Calculated properties

| compound | space group | theory | volume per atom [Å³ per atom] |
|---|---|---|---|
| WAl<sub>2</sub>As<sub>4</sub> | P1, triclinic | r2SCAN+rVV10 | 20.2 |